DFT results

With r2SCAN meta-GGA, we obtain for TlSrWNbO<sub>6</sub> [F-43m, No. 216] (on the lattice of KSrWNbO6) a density of states within about 0.2 eV of the Fermi level of 0.240 states/eV per atom.
Calculations on TaW<sub>4</sub>Ge<sub>3</sub>Si<sub>7</sub> [Cm, No. 8] with DFT (PBEsol) yield a density of states within about 0.4 eV of the Fermi level of 0.247 states/eV per atom.
With DFT (PBEsol), we obtain for Al<sub>4</sub>N<sub>3</sub>P [P3m1, No. 156] an elastic constant C33 of 276.6 GPa and an elastic constant C44 of 62.86 GPa.
Calculations on Zn<sub>6</sub>SSe<sub>3</sub>Te<sub>2</sub> [P3m1, No. 156] (at 1.5 GPa) with PW91 yield an electron effective mass of 0.10 m_e.